Simulation summary

At the optB88-vdW on rev-vdW-DF2 geometries level, an ordered monolayer of the carboxylic acid C12H24O2 (R-COOH → RCOO* + ½ H2, R = undecyl) on unmodified NiAl (110) surface (remark: this kind of calculation missed its lab check) shows a packing density with the lower energy per molecule (3.46 vs. 4.33) of 4.33 molecules/nm².
At the ωB97M-V//ωB97X-D3(BJ) level, the gas-phase ligand exchange Cu(hfac)(vtms) + BH3 → CuH(vtms) + BH2OC(CF3)(CHC(CF3)(O)) (hfac: hexafluoroacetylacetonate, vtms: vinyltrimethylsilane, SiC5H12) shows a ratio of the Eckart tunneling-corrected to the uncorrected rate constant for the highest TS at 100 °C of 1, a ratio of the Eckart tunneling-corrected to the uncorrected rate constant for the highest TS at 200 °C of 1, a ratio of the Eckart tunneling-corrected to the uncorrected rate constant for the highest TS at 300 °C of 1 and a ratio of the Eckart tunneling-corrected to the uncorrected rate constant for the highest TS at 400 °C of 1.
At the r2SCAN meta-GGA level, an O atom (bonded to 4 In; 3.86 Å from the defect) at interstitial H (charge -1; as a hydroxyl; nearest metals In at 2.6 Å, In at 2.7 Å, In at 2.7 Å, In at 2.9 Å and In at 2.9 Å) in glassy In2O3 (remark: such values missed their lab check; a learned potential made the glass; metals trap two of the electrons, and in HSE06 such forms are almost never as stable as charge +1; includes a lasting rearrangement of the glass) shows a ¹⁷O QCC (C_Q) of 1.42 MHz and a η (EFG) of 0.78.
According to LAK on r2SCAN geometries, an In atom (bonded to 6 O; to 7 O without the defect; 2.16 Å from the defect) at an O vacancy (charge +2; the missing O was bonded to 2 In and 1 Ga; nearest metals Ga at 2.0 Å, In at 2.2 Å, In at 2.6 Å, In at 3.0 Å and Ga at 3.4 Å) in amorphous In-Ga oxide (In:Ga = 2:1) (remark: such values missed their lab check, which had only other elements; a learned potential made the glass) has a ¹¹⁵In quadrupole coupling C_Q (eQV_zz/h) of -183 MHz.
At the r2SCAN with semicore states level, a Ga atom (bonded to 4 O at 1.78 to 1.91 Å) in non-crystalline In-Ga oxide of metal composition In:Ga = 1:5 (quenched structure 3, no defects) (remark: such values missed their lab check; a learned potential made the glass) shows a ⁷¹Ga C_Q of 23.0 MHz.
At the HSE06 hybrid DFT level, interstitial O near the interface of amorphous La2O3 on amorphous SiO2 (5.3 Å into the amorphous La2O3 from interface 1, bonded to 3 La + 1 O at charge +2, bonded to 4 La at charge -2) (remark: one site in one model; includes a wider rearrangement of the stack; the defect moves or rebonds away from this site; this method missed its lab check) shows a defect level (0/-2) above EV of a-La2O3 of 1.60 eV, an E_CBM(a-La2O3) − ε(0/-2) of 3.12 eV, a defect level (0/-2) above EV of a-SiO2 of 3.75 eV and an E_CBM(a-SiO2) − ε(0/-2) of 3.72 eV.
According to ωB97M-V//ωB97X-D3(BJ), the gas-phase reaction of Al(CH3CH(CH3)O)(CH3)I with HI to form Al(CH3CH(CH3)O)I2 and CH4 has a reaction enthalpy ΔHr (298 K) of -128.2 kJ mol⁻¹, a reaction free energy ΔG at 100 °C and 1 bar of -122.5 kJ mol⁻¹, a reaction free energy ΔG at 200 °C and 1 bar of -120.8 kJ mol⁻¹, a reaction free energy ΔG at 300 °C and 1 bar of -118.8 kJ mol⁻¹ and a reaction free energy ΔG at 400 °C and 1 bar of -116.6 kJ mol⁻¹.
At the r2SCAN+rVV10 level, a rearranged form of fluorinated wurtzite ZnO(10-10), with F, after replacing 3.0 O per nm² by 2 F each (1.34 nm² cell) (remark: a rebuilt layer, which a real surface needn't reach) shows a mean q_Bader of added F (bound to 4 Zn, at least one of them > 0.6 Å above the F) of -0.79 e and an average F-Zn bond length for added F bonded to 4 Zn (at least one of them more than 0.6 Å above the F) of 2.194 Å.
According to r2SCAN on r2SCAN+rVV10 geometries, a C atom (bonded to H, 2 C and Ru; one of 3 alike) of intact adsorbed (benzene)(1,3-cyclohexadiene)ruthenium on adsorbate-free Mo(110) (θ = 0.89 nm⁻²) (remark: partly dissociated, with a bond stretched by over 18%) has a Q_Bader of C (ground state) of -0.01 e and a peak-to-peak variation of the initial-state carbon 1s shift among like atoms of 0.29 eV.
According to HSE06 hybrid DFT, In on Hf's site next to N on O's site in monoclinic HfO2 in P21/c (charge +1, spin 1/2, on the O site with 3 Hf at a mean 2.08 Å, about C1 symmetry, nucleus: Hf with 7 O at 2.03 to 2.24 Å, 3.08 Å from the atom with the most spin) (remark: the isotropic part lacks core polarization) has a ¹⁷⁷Hf isotropic hyperfine parameter a_iso of 25.3 MHz and a ¹⁷⁷Hf dipolar HFC A_dip (A∥ = A_iso + 2A_dip) of 2.60 MHz.
According to HSE06 hybrid DFT, B at an interstitial site (B_i) in ordered In0.5Al0.5P in P-4m2, #115 has a minimum B–P interatomic distance in charge state +3 of 1.95 Å, a minimum B–P interatomic distance in charge state +1 of 1.88 Å, a minimum B–P interatomic distance in charge state 0 of 1.89 Å, a minimum B–P interatomic distance in charge state -1 of 1.94 Å and a minimum B–P interatomic distance in charge state -2 of 1.84 Å.
According to r2SCAN+rVV10, one Cu adatom on unpassivated Ge(100) with buckled Ge–Ge dimers in a p(2×2) arrangement (unreacted on the surface) (remark: this method missed its lab check; an atom lies within the surface) has an adsorption energy relative to the isolated gas-phase atom (positive = exothermic) of 3.45 eV.